Computed values

According to r2SCAN+rVV10, a 2D slab of rhodium manganese telluride (RhMn3Te8) (space group R-3m, no. 166) (1-layer-thick film) (remark: doubtful) has a spin polarization ratio near the Fermi energy of 47.58 %. At the HSE level, the (100) surface of SrTiNiAs2 (space group I-4m2) (5.9 Å film) (remark: doubtful) shows a spin polarization ratio near the Fermi energy of -52.22 %.